First-principles data

formula & symmetry & system & functional & remark & result \\
\hline
Ag$_{2}$CuAsS$_{4}$ & I$\bar{4}$, #82 & - & BEEF-vdW & doubtful & theoretical largest energy gap near the Fermi level 0.660 eV \\
CaHf$_{2}$Ir$_{2}$ & I4/mmm, #139 & Sc$_{\mathrm{Hf}}$ defect, 1/10 substitution & PBEsol & - & density of electronic states g(E) within roughly 0.4 eV on either side of the Fermi level 0.583 states/eV per atom \\